Computed values

- cleavage of H₂O* into OH* and H* on the (10-15) face of ruthenium predosed with 2.4 Me-amd per square nanometre, 1.69 nm² cell, Me-amd: N,N'-dimethylacetamidinate: harmonic transition-state theory on RPBE//rev-vdW-DF2 (remark: any barrier to entering the layer is left out) log10 of the reaction probability per collision from the gas (300 °C, if the layer doesn't block it) -7.3
- the reaction CH3CH2OH* → CH2CH2OH* + H* on Ir(111) precovered with 2.5 Me-amd per nm², 1.61 nm² cell, Me-amd: N,N'-dimethylacetamidinate: harmonic transition-state theory on RPBE//rev-vdW-DF2 (remark: any barrier to entering the layer is left out) log10 of the reaction probability per collision from the gas (300 °C, if the layer doesn't block it) -17.2
- decomposition of Si₃H₈* to SiH₃SiH₂* + SiH₃* on C54-structured TiSi₂(111) with Si termination and a precoverage of 10.3 CH₃/nm², A = 1.36 nm²: harmonic transition-state theory on r2SCAN+rVV10//rev-vdW-DF2 (remark: the same calculation in rev-vdW-DF2 missed its lab check on clean surfaces' barriers; the layer has a lower arrangement that the search missed; the surface itself rearranges; may include a further rebuilding of the surface; only an estimate, as no saddle converged) log10 of the reaction probability per collision from the gas (300 °C, if the layer doesn't block it) -26.6
- reaction Mo(PhMe)2* → Mo(cyclo[C(CH2)CHCHCHCHCH])(PhMe)* + H* on Mo(110) precovered with 9.1 H per nm², A = 1.75 nm²: harmonic transition-state theory on rev-vdW-DF2 (remark: this method missed its lab check on clean surfaces' barriers; any barrier to entering the layer is left out; may be too fast, as any rise to the separated fragments isn't counted) log10 of the reaction probability per collision from the gas (300 °C, if the layer doesn't block it) 0.0
- the reaction Co(CO)3(NO)* → Co(CO)3* + NO* on Co/Si-terminated CoSi(100) precovered with 4.3 I per nm², 1.17 nm² cell: harmonic transition-state theory on rev-vdW-DF2 (remark: this method missed its lab check on clean surfaces' barriers; any barrier to entering the layer is left out; may be too fast, as any rise to the separated fragments isn't counted) log10 of the reaction probability per collision from the gas (300 °C, if the layer doesn't block it) 0.0
- reaction Rh(acac)(cod)* → Rh(cyclo[CH2CH2CHCHCH2CHCHCH])(acac)* + H* on Rh(111) precovered with 7.6 O per nm², 1.57 nm² cell, acac: acetylacetonate, cod: 1,5-cyclooctadiene: harmonic transition-state theory on r2SCAN+rVV10//rev-vdW-DF2 (remark: the same calculation in rev-vdW-DF2 missed its lab check on clean surfaces' barriers; the layer has a lower arrangement that the search missed; the layer rearranges into a higher form than its reference, and a lower one may exist; the search may have missed a lower arrangement of the layer; the slab's lower magnetic state isn't used; may be too fast, as any rise to the separated fragments isn't counted) log10 of the reaction probability per collision from the gas (300 °C, if the layer doesn't block it) -0.4
- splitting of surface-bound CoCl₂ into surface-bound CoCl and Cl on the Al/Co-terminated (110) face of CoAl already carrying 17.6 adsorbed cobalt atoms per square nanometer, A = 0.91 nm²: harmonic transition-state theory on optB88-vdW//rev-vdW-DF2 (remark: the same calculation in rev-vdW-DF2 missed its lab check on clean surfaces' barriers; the barrier may be too high, as the path starts above the reactants' lowest state) log10 of the reaction probability per collision from the gas (300 °C) 0.0
- reaction Mo(PF3)6* → Mo(PF3)5* + PF3* on Si-terminated tetragonal MoSi2(112) precovered with 1.8 PF3 per nm², A = 1.65 nm²: harmonic transition-state theory on rev-vdW-DF2 (remark: this method missed its lab check on clean surfaces' barriers; counts from the reactant's rearranged layer; may be too fast, as any rise to the separated fragments isn't counted) log10 of the reaction probability per collision from the gas (300 °C, if the layer doesn't block it) -10.2
- the reaction AlCpI2* → AlI2* + (Cp)* on Al-terminated NiAl(100): harmonic transition-state theory on r2SCAN+rVV10//rev-vdW-DF2 (remark: the same calculation in rev-vdW-DF2 missed its lab check on barriers) log10 of the reaction probability per collision from the gas (300 °C) 0.0
- Si₂Cl₆(ads) → 2 SiCl₃(ads) on CoSi₂(111) (Si-terminated) with a preadsorbed Cl coverage of 8.1 nm⁻², A = 1.12 nm²: harmonic transition-state theory on RPBE//rev-vdW-DF2 (remark: the barrier may be too high, as the path starts above the reactants' lowest state; the layer rearranges into a higher form than its reference, and a lower one may exist; only an estimate, as no saddle converged; may be too fast, as any rise to the separated fragments isn't counted; further bonds break past the saddle) log10 of the reaction probability per collision from the gas (300 °C, if the layer doesn't block it) -81.5
- cleavage of SiH₂I₂* into SiH₂I* + I* on a NbSi₂(10-12) slab terminated by Si and pre-covered by 7.8 CH₃ per nm², A = 1.53 nm²: harmonic transition-state theory on rev-vdW-DF2 (remark: this method missed its lab check on clean surfaces' barriers; the saddle has no imaginary mode on a rigid slab; the surface itself rearranges; the layer rearranges into a higher form than its reference, and a lower one may exist; may include a further rebuilding of the surface; any barrier to entering the layer is left out; an earlier saddle may be higher) log10 of the reaction probability per collision from the gas (300 °C, if the layer doesn't block it) -9.9
- cleavage of MoBr₄* into MoBr₃* + Br* on a Mo₃Si(110) slab terminated by Si and pre-covered by 7.4 CH₃ per nm², A = 1.35 nm²: harmonic transition-state theory on r2SCAN+rVV10//rev-vdW-DF2 (remark: the same calculation in rev-vdW-DF2 missed its lab check on clean surfaces' barriers; the layer has a lower arrangement that the search missed; the barrier may be far too high, as the top wasn't joined to the reactant; any barrier to entering the layer is left out; no saddle, as the path falls straight to the products; may be too fast, as any rise to the separated fragments isn't counted) log10 of the reaction probability per collision from the gas (300 °C, if the layer doesn't block it) -9.9
- reaction Sc(MeCp)3* → Sc(MeCp)2* + (MeCp)* on Al/Sc-terminated Al3Sc(111) precovered with 6.9 CH3 per nm², A = 2.03 nm²: harmonic transition-state theory on RPBE//rev-vdW-DF2 (remark: only an estimate, as no saddle converged; may be too fast, as any rise to the separated fragments isn't counted) log10 of the reaction probability per collision from the gas (300 °C, if the layer doesn't block it) -35.6
- reaction Ru(EtCp)2* → Ru(EtCp)* + (EtCp)* on Al-terminated RuAl(100) precovered with 14.9 Al per nm², A = 1.61 nm²: harmonic transition-state theory on RPBE//rev-vdW-DF2 (remark: the barrier may be too high, as the path starts above the reactants' lowest state; the layer is metastable; the path may rise further; only an estimate, as no saddle converged; may be too fast, as any rise to the separated fragments isn't counted) log10 of the reaction probability per collision from the gas (300 °C) -29.3
- SiCl₄* → SiCl₃* + Cl* on the Ni-terminated (100) surface of δ-Ni₂Si (b < a < c setting) with 2.9 PF₃/nm² preadsorbed, A = 1.05 nm²: harmonic transition-state theory on r2SCAN+rVV10//rev-vdW-DF2 (remark: the same calculation in rev-vdW-DF2 missed its lab check on clean surfaces' barriers; the layer rearranges into a higher form than its reference, and a lower one may exist; any barrier to entering the layer is left out; the saddle is mainly another motion than the bond's breaking) log10 of the reaction probability per collision from the gas (300 °C, if the layer doesn't block it) -2.2
- the reaction WCl5* → WCl4* + Cl* on Si-terminated tetragonal WSi2(112) precovered with 4.8 CH3 per nm², 1.24 nm² cell: harmonic transition-state theory on RPBE//rev-vdW-DF2 (remark: the surface itself rearranges; the layer rearranges into a higher form than its reference, and a lower one may exist; getting through the layer probably has a higher barrier; may be too fast, as any rise to the separated fragments isn't counted) log10 of the reaction probability per collision from the gas (300 °C, if the layer doesn't block it) -27.7
- reaction AlH3(N(CH3)3)* → AlH2(N(CH3)3)* + H* on Al-terminated Al3Ta(110) precovered with 8.6 CH3O per nm², A = 1.4 nm²: harmonic transition-state theory on r2SCAN+rVV10//rev-vdW-DF2 (remark: the same calculation in rev-vdW-DF2 missed its lab check on clean surfaces' barriers; the layer has a lower arrangement that the search missed; the surface itself rearranges; the layer rearranges into a higher form than its reference, and a lower one may exist; any barrier to entering the layer is left out; only an estimate, as no saddle converged; may be too fast, as any rise to the separated fragments isn't counted) log10 of the reaction probability per collision from the gas (300 °C, if the layer doesn't block it) -7.3
- reaction Cu(P(CH3)3)(acac)* → Cu(P(CH3)3)* + acac* on Al-terminated θ-CuAl2(001) precovered with 8.2 O per nm², 1.83 nm² cell, acac: acetylacetonate: harmonic transition-state theory on r2SCAN+rVV10//rev-vdW-DF2 (remark: the same calculation in rev-vdW-DF2 missed its lab check on clean surfaces' barriers; the layer has a lower arrangement that the search missed; the saddle has no imaginary mode on a rigid slab; the surface itself rearranges; counts from the reactant's rearranged layer; the search may have missed a lower arrangement of the layer; any barrier to entering the layer is left out; the saddle is mainly another motion than the bond's breaking) log10 of the reaction probability per collision from the gas (300 °C, if the layer doesn't block it) 0.0